Simulation summary

A surface O atom (bonded to 3 La, and to Al of the adsorbate; 0.3 Å below the adsorbate-free surface's top heavy atom) beside the adsorbed product of the step O-AlMeCl* + H2O → O-AlCl(OH)* + CH4 (earlier: AlMe2Cl monomer binds at O-H and loses Me as CH4) on hydroxyl-terminated hexagonal La₂O₃(0001) with a surface OH density of 10.0 nm⁻² (coverage = 0.83/nm2) was studied in r²SCAN on r²SCAN+rVV10 geometries (remark: one of several forms of this termination; the surface is metastable, as it has a lower form; the product may have lower forms), where its Bader charge on O in the ground state equals -1.51 e.

OOH adsorbed on Ir(111) with an O precoverage of 9.7 nm⁻² (periodic surface cell of 1.03 square nanometres) was studied in optB88-vdW//rev-vdW-DF2 (remark: the same calculation in rev-vdW-DF2 missed its lab check on clean surfaces; the layer rearranges into a higher form than its reference, and a lower one may exist; an adsorbed state may be short-lived; the search may have missed a lower arrangement of the layer), where its E_ads − E_ads(clean surface), positive if weaker equals 0.43 eV.

Within r²SCAN+rVV10, one Br atom on free-standing monolayer h-BN, six-atom hole of one ring (at its landing site) is found to have a vertical distance from the central plane of the sheet of 0.01 angstrom, an atoms-in-molecules (Bader) charge of the bromine atom of -0.34 e, a local magnetic moment of Br (PAW sphere) of 0.30 μB, a smallest separation between the guest bromine and any boron atom of the host sheet of 1.99 angstrom, a largest atomic shift in the 2D host lattice of 0.30 angstrom and a net magnetic moment of 1 μB.

A Zn atom (bonded to 4 O at 1.92 to 2.02 Å) (the higher in coupling of 2 such) in amorphous gallium zinc oxide with an atomic Ga:Zn ratio of 1:5 (quenched, defect-free, sample ID 5) was studied in LAK on r²SCAN geometries (remark: such values missed their lab check; a learned potential made the glass; the sign means little, as η is near 1), where its zinc-67 quadrupolar coupling C_Q equals 11.8 MHz.

Cl on C's site next to P on Si's site in 4H-SiC in P63mc (in its lowest form at each charge) was studied in r²SCAN (remark: not checked against measurements), where its minimum principal component of the elastic dipole tensor for q = 0 (positive = expansive) equals 12.7 eV, its intermediate eigenvalue of the elastic dipole tensor in charge state 0 (positive for lattice expansion) equals 17.9 eV and its highest principal component of the elastic dipole tensor, P_max (charge state 0, positive for expansion of the host) equals 22.4 eV.

Within HSE, Si on Al's site next to Y on Al's site in α-Al2O3 in R-3c (in its lowest form at each charge) (remark: not checked against measurements) is found to have an ε(+1/-1) − E_VBM at ΔV/V = -1.5% (hydrostatic) of 6.850 eV, an ε(+1/-1) − E_VBM at ΔV/V = +1.5% (hydrostatic) of 6.513 eV, a defect level E(+1/-1) − E_v, (001) biaxial strain of -2% of 6.909 eV, a defect level E(+1/-1) − E_v, (001) biaxial strain of +2% of 6.230 eV, a (+1/-1) charge transition level above the VBM at -1% strain under uniaxial stress along [100] of 6.719 eV and a (+1/-1) charge transition level above the VBM at +1% strain under uniaxial stress along [100] of 6.601 eV.

Within PBE0-D3(BJ)//ωB97X-D3(BJ), the gas-phase dissociative ionization e⁻ + Zr(NCO)(NMe2)3 → Zr(NMe2)3⁺ + NCO + 2 e⁻ (remark: not checked against measurements) is found to have a reaction threshold energy from thermochemistry at 0 K of 10.53 eV.

Within HSE06 on r²SCAN geometries, an O atom (bonded to 1 In, 1 Ga and 2 Zn; to 1 In, 1 Ga and 1 Zn without the defect; 2.27 Å from the defect) at interstitial H (charge -1; as H on metal; nearest metals Ga at 1.7 Å, Ga at 1.8 Å, Ga at 2.6 Å, Zn at 2.7 Å and In at 3.1 Å) in In-Ga-Zn oxide (amorphous, 1:4:1 metal atomic ratio) (remark: such values missed their lab check; a learned potential made the glass; usually not the lowest form at this charge) is found to have an electric quadrupole coupling constant C_Q of the O-17 nucleus of 3.73 MHz.

a Ga vacancy near the interface of a HfO₂ layer on a GaN(0001) substrate (GaN (0001) Ga-face against HfO₂, interface 1, 0.9 Å into GaN, site bonded to 3 N + 1 O) was studied in HSE (remark: one site in one model; the defect moves or rebonds away from this site; includes a wider rearrangement of the stack; not converged with the cell's size; this method missed its lab check; includes rebonding), where its offset ΔQ of the potential energy minima in the configuration coordinate diagram, +1/-2 equals 33.5 amu^½ Å.

The reaction O-H* + ZnEt2 → O-ZnEt* + C2H6 (first ligand exchange) on hydroxylated monoclinic ZrO2(-111), with 4.5 bridging OH per nm² (1.33 nm² cell) was studied in r²SCAN+rVV10, where its ε_HOMO of the starting slab relative to the vacuum level equals -6.53 eV, its E_LUMO − E_vac of the slab before reaction equals -2.10 eV, its highest occupied orbital energy E_HOMO of the reacted slab (vacuum level at zero, any gaseous product desorbed) equals -6.11 eV and its lowest unoccupied energy level of the product slab with respect to vacuum, without any gaseous by-product equals -2.01 eV.

Within r²SCAN ΔSCF on r²SCAN+rVV10 geometries, a C atom (in a molecule with no bond to the surface; bonded to O and 2 C) of intact adsorbed acetone on (2×1)-reconstructed Si(100) surface with one Si–OH and one Si–H per dimer, all Si–OH on the same side of the row (coverage = 0.85/nm2) (remark: not checked against measurements; the surface is metastable, as it has a lower form; at best metastable, as a reacted form is lower; less sure, as electrons probably drifted into a level that the hole pulls down; a charge-transfer final state, so the main line may lie higher) is found to have a core-level C 1s binding-energy shift (relative to C bonded to O and 2 C in gaseous acetone) of -1.92 eV and a final-state (screening) part of the C 1s shift (relative to C bonded to O and 2 C in gaseous acetone) of -3.46 eV.

Within r²SCAN-D4//ωB97X-D3(BJ), the gas-phase dissociation TiPh(OMe)3 → TiPh(OMe)2 + OCH3 (remark: not checked against measurements) is found to have a 0 K bond dissociation energy of 4.35 eV.